UIrSi (Pnma, #62) (biaxial ε_∥ = +0.5%, (001) plane) was studied in r2SCAN meta-GGA, where its density of states within about 0.4 eV of the Fermi level equals 0.993 states/eV per atom, its spin polarisation near the Fermi level equals 32.35 % and its largest spin moment on one atom equals 1.854 μB. RuBi6O12 (R-3, #148) was studied in WC, where its density of states within about 0.4 eV of the Fermi level equals 0.248 states/eV per atom, its spin polarisation near the Fermi level equals 33.31 % and its largest spin moment on one atom equals 1.110 μB. Within WC, Co2Cu3NiAl6 (Pm, #6) is found to have a density of states within about 0.4 eV of the Fermi level of 0.385 states/eV per atom. WSn2 (Fddd, #70) (lattice fixed to that of CrSn2) was studied in HSE06 hybrid DFT, where its density of states within about 0.4 eV of the Fermi level equals 0.293 states/eV per atom. Within r2SCAN meta-GGA, magnesium germanium diphosphide (Amm2, #38) is found to have a density of states within about 0.4 eV of the Fermi level of 0.179 states/eV per atom and an energy relative to the I-42d order of 130.1 meV/atom. TiVPt2Se8 (P2/m, #10) was studied in r2SCAN+rVV10, where its density of states within about 0.4 eV of the Fermi level equals 0.372 states/eV per atom, its spin polarisation near the Fermi level equals 34.43 % and its largest spin moment on one atom equals 1.542 μB. Within GGA-PBEsol, Hg3Sn3S2Te4 (P4mm, #99) is found to have a density of states within about 0.4 eV of the Fermi level of 0.342 states/eV per atom. Within GGA-PBEsol, VCo4Ga3 (I4/mmm) is found to have a density of states within about 0.4 eV of the Fermi level of 0.644 states/eV per atom, a spin polarisation near the Fermi level of 30.63 % and a largest spin moment on one atom of 0.594 μB. Within vdW-DF-cx, Ni4Mo3WSe16 (C2) is found to have a density of states within about 0.4 eV of the Fermi level of 0.622 states/eV per atom. Within GGA-PBEsol, μ-Ta7Co6 (+1% (0001) biaxial strain, out-of-plane dimension fixed) is found to have a density of states within about 0.4 eV of the Fermi level of 1.049 states/eV per atom, an energy relative to the unstrained cell of 4.728 meV/atom and a mean in-plane stress, positive in tension of 5.515 GPa. ZrV2SnSe8 (P-3m1) (no spin) was studied in DFT-LDA, where its density of states within about 0.4 eV of the Fermi level equals 0.655 states/eV per atom. FeCu2Al4 (R-3m, #166) (R-3m chemical order, 50% hetero-pairs) was studied in vdW-DF-cx (remark: doubtful: the average over energy may be far from the value at the Fermi level itself, and can even change the other way), where its density of states within about 0.4 eV of the Fermi level equals 0.415 states/eV per atom. Within rev-vdW-DF2, CrPt3Se8 (C2/m) is found to have a density of states within about 0.4 eV of the Fermi level of 0.278 states/eV per atom, a spin polarisation near the Fermi level of 16.05 % and a largest spin moment on one atom of 2.752 μB. Within HSE06 hybrid DFT, Ca3Ta2O3S4 (P63, #173) is found to have a density of states within about 0.4 eV of the Fermi level of 0.214 states/eV per atom. Within GGA-PBEsol, Sc2W2BC2 (P1, #1) (biaxial ε_∥ = -0.8%, (001) plane) is found to have a density of states within about 0.4 eV of the Fermi level of 0.415 states/eV per atom, an energy relative to the unstrained cell of 2.117 meV/atom and a mean in-plane stress, positive in tension of -3.316 GPa. V2Mn4GeSi (I4mm, #107) was studied in r2SCAN meta-GGA (remark: doubtful), where its density of states within about 0.4 eV of the Fermi level equals 0.586 states/eV per atom, its spin polarisation near the Fermi level equals -87.99 %, its largest spin moment on one atom equals 1.116 μB and its energy relative to the P4/mmm order with 100% unlike pairs equals 104.8 meV/atom. CaPdGa (P21/c, #14) (biaxial ε_∥ = +3%, (100) plane) was studied in r2SCAN meta-GGA, where its density of states within about 0.4 eV of the Fermi level equals 0.381 states/eV per atom, its energy relative to the unstrained cell equals 8.233 meV/atom and its mean in-plane stress, positive in tension equals 2.024 GPa. V6MnCo (Cmmm, #65) (biaxial ε_∥ = +1.5%, (010) plane) was studied in GGA-PBEsol, where its density of states within about 0.4 eV of the Fermi level equals 0.913 states/eV per atom, its energy relative to the unstrained cell equals 7.587 meV/atom and its mean in-plane stress, positive in tension equals 6.474 GPa. MoTa2SnSe8 (P2/m, #10) was studied in r2SCAN meta-GGA, where its density of states within about 0.4 eV of the Fermi level equals 0.258 states/eV per atom. Sn4S5Se2Te (P3m1) was studied in HSE06+D3(BJ), where its density of states within about 0.4 eV of the Fermi level equals 0.093 states/eV per atom. ZrNbCu2Sn4 (Cm, #8) was studied in BEEF-vdW, where its density of states within about 0.4 eV of the Fermi level equals 0.343 states/eV per atom. Hf2RuAl3 (P63/mmc) (+3.6% uniaxial strain along [11-20], other dimensions held) was studied in r2SCAN meta-GGA, where its density of states within about 0.4 eV of the Fermi level equals 0.691 states/eV per atom, its energy relative to the unstrained cell equals 16.14 meV/atom and its uniaxial stress, positive in tension equals 8.331 GPa. MoNi5Si6 (P4mm, #99) was studied in HSE12s+SOC, where its density of states within about 0.4 eV of the Fermi level equals 0.266 states/eV per atom. In6N3PAs2 (P3m1) (P3m1 order with 17% unlike pairs) was studied in r2SCAN meta-GGA, where its density of states within about 0.4 eV of the Fermi level equals 0.101 states/eV per atom and its energy relative to the P3m1 order with 33% unlike pairs equals -13.29 meV/atom.